Calculated properties

Within HSE, rock-salt ZrN (space group Fm-3m) is found to have an electronic density of states near the Fermi level (within about 0.4 eV) of 0.267 states/eV per atom.
Mo₈NbTa (space group Cmmm) was studied in rev-vdW-DF2, where its electronic density of states near the Fermi level (within about 0.4 eV) equals 0.533 states/eV per atom.
Within HSE, AgZnPd₁₀ (space group C2/m) is found to have an electronic density of states near the Fermi level (within about 0.4 eV) of 0.840 states/eV per atom.
Within HSE, Mo₂W₂Si₇Ge (space group I4mm) (at 1.5 GPa) is found to have an electronic density of states near the Fermi level (within about 0.4 eV) of 0.065 states/eV per atom.
Hf₄GeC₃ (space group Pm3̄m) was studied in MS2, where its electronic density of states near the Fermi level (within about 0.4 eV) equals 0.154 states/eV per atom.
CaMgAu2Sn (space group F222) was studied in HSE, where its electronic density of states near the Fermi level (within about 0.4 eV) equals 0.431 states/eV per atom.
L12 Pt3Sn (space group Pm-3m) was studied in optPBE-vdW, where its electronic density of states near the Fermi level (within about 0.4 eV) equals 0.358 states/eV per atom and its largest normal-mode wavenumber at the simulation cell's Brillouin-zone center equals 166.8 cm^-1.
Within HISS, WMoSr₂O₆ (space group P1̄) (remark: doubtful: this method may have relaxed the cell to another structure than the given one) is found to have an electronic density of states near the Fermi level (within about 0.4 eV) of 0.162 states/eV per atom.
Within GGA-PBEsol, NbRu (space group Cmmm) is found to have an electronic density of states near the Fermi level (within about 0.4 eV) of 0.959 states/eV per atom and a largest normal-mode wavenumber at the simulation cell's Brillouin-zone center of 240.1 cm^-1.
Within GGA-PBEsol, WC-type MoP is found to have an electronic density of states near the Fermi level (within about 0.4 eV) of 0.403 states/eV per atom, a shear modulus (VRH average) of 144.9 GPa, a Young's modulus E in the Hill approximation of 361.3 GPa, a stiffness matrix element C11 of 364.8 GPa, a stiffness matrix element C12 of 133.4 GPa and a stiffness matrix element C13 of 166.8 GPa.
Within r²SCAN, In₂Ni (space group Fm3̄m) (remark: doubtful) is found to have an electronic density of states near the Fermi level (within about 0.4 eV) of 0.397 states/eV per atom.
La6As3P (space group Cm) was studied in GGA-PBEsol, where its electronic density of states near the Fermi level (within about 0.4 eV) equals 0.874 states/eV per atom, its largest normal-mode wavenumber at the simulation cell's Brillouin-zone center equals 253.0 cm^-1 and its ΔH_mix relative to La₃P₂ (P3̄m1) and La₃As₂ (P3̄m1) equals 1.490 meV atom⁻¹.